Computed values

Within HSE, CuInS2 (space group Cm) is found to have a net spin moment of 0.00 Bohr magnetons per atom. The (0001) surface plane of Al₁₁KO₁₆F₂ (space group R3̄m) was studied in r²SCAN, where its γ_surf equals 0.17 J m-2.